Computed values

1. monoclinic hafnium(IV) oxide, H-H pair (Hᵢ–Hᵢ), charge -1, spin 1/2, about Ci symmetry, nucleus: O with 3 Hf at 2.04 to 2.10 Å and 2 H at 2.10 to 2.30 Å, 2.1 Å from the atom with the most spin, mean of 2 alike: PBEsol on HSE06 geometries (remark: this charge is never the stable one) Fermi contact hyperfine coupling a_iso of ¹⁷O -4.03 MHz, anisotropic ¹⁷O hyperfine coupling constant b (A∥ = a + 2b) -1.39 MHz, nuclear quadrupole coupling constant of ¹⁷O 0.90 MHz, Voronoi atomic spin population ρ 0.012 electrons